Task: estimate the PBEsol, harmonic result for Th5SbTe4 (P4/mmm) (element: Te).
Answer: lowest optical phonon at Γ (negative if imaginary) by PBEsol 38 cm⁻¹, highest phonon at Γ without the LO shift by PBEsol 140 cm⁻¹, lowest phonon among the waves that double the cell (negative if imaginary) by PBEsol 20 cm⁻¹, most imaginary phonon (negative, or 0 if there is none) by PBEsol 0 cm⁻¹, top of the phonon spectrum by PBEsol 145 cm⁻¹ and mean phonon frequency by PBEsol 104 cm⁻¹

Task: estimate the r²SCAN+rVV10 result for Rh2In5 (31-1) (C2/m).
Answer: surface energy 1.05 J/m2